First-principles data

Calculations on half-Heusler TmNiSb with GGA-PBEsol yield an electronic density of states near the Fermi level (within about 0.2 eV) of 3.175 states/eV per atom, an average v_F of 0.616 10⁵ m/s, a spin polarization around the Fermi energy of -89.19 % and a largest atomic spin magnetic moment of 1.494 μ_B. With GGA-PBEsol, we obtain for Pb₂TiRuO₆ (space group P4/mmm) a formation energy from the elements of -1.7 eV/atom.